Computed values

the gas-phase dissociative ionization e⁻ + ClOF → ClF⁺ + O + 2 e⁻
functional: ωB97M-V//ωB97X-D3(BJ)
remark: not checked against measurements
thermochemical threshold at 0 K: 14.18 eV